Calculated properties

formula	symmetry	system	functional	static dielectric constant κ	observed
SnSiO4	I-4	+0.5% biaxial strain in the (110) plane	DFT-PBEsol	5.0	-
hexagonal GaN	-	+1.5% (0001) biaxial strain, out-of-plane dimension fixed	DFT-PBEsol	11.0	unstrained GaN (2H, P63mc): static permittivity = 8.9